{"formula": "KMn₃O₆", "sg": "Cm, #8", "xc": "r2SCAN+U", "theoretical smallest valence-to-conduction band separation at the same k-point [eV]": 1.36}
{"formula": "B₄RuSc", "sg": "Cmmm, #65", "xc": "PBE", "modulus of elasticity in shear [GPa]": 173, "E [GPa]": 417}
{"formula": "Cl₂Pt₄Se₃", "sg": "P-3m1, #164", "xc": "r2SCAN+rVV10", "mass density [g/cm³]": 10.03, "energy relative to the most stable decomposition products [meV atom⁻¹]": 55, "cohesive energy [eV/atom]": 4.32, "D(E_F) [per eV per atom]": 0.25}
{"formula": "As2SeS", "sg": "Pc", "xc": "r2SCAN+rVV10", "mass density [g/cm³]": 4.13, "energy relative to the most stable decomposition products [meV atom⁻¹]": 25, "cohesive energy [eV/atom]": 3.09}
{"formula": "NaBH4", "sg": "Cc", "xc": "PBE", "net spin moment [Bohr magnetons per atom]": 0.0}
{"formula": "B₂Fe₉Mn₃P₄", "sg": "P-62m, #189", "xc": "PBE", "volume per atom [Å3/atom]": 11}
{"formula": "CIY", "sg": "C2/m, #12", "xc": "r2SCAN+rVV10", "net spin moment [Bohr magnetons per atom]": 0.0}
{"formula": "Cl₇ISiTa", "sg": "P1, #1", "xc": "r2SCAN+rVV10", "mass density [g/cm³]": 3.51, "cohesive energy [eV/atom]": 3.78}
{"formula": "Na2CoCl4", "sg": "Pnma", "xc": "a test of r2SCAN+rVV10's magnetic order (no splitting calculated)", "average altermagnetic splitting ⟨ΔE⟩ from HSE06 [eV]": 0.000}
{"formula": "YUSe5", "sg": "Pmmn", "xc": "r²SCAN", "remark": "the magnetic order is undecided", "net spin moment [Bohr magnetons per atom]": 0.3}
{"formula": "scheelite-type sodium rhenate(VII)", "case": "gap: G0W0, wavelength: 589, thickness: 500", "xc": "r2SCAN with independent particles and G0W0's gap, at 589 nm", "real part of the refractive index at 589 nm (provided the direct gap exceeds the photon energy)": 1.88, "birefringence Δn at 589 nm for a photon energy below the direct gap": 0.008}
{"formula": "KGdPd4", "sg": "F-43m", "xc": "r²SCAN", "net spin moment [Bohr magnetons per atom]": 1.2}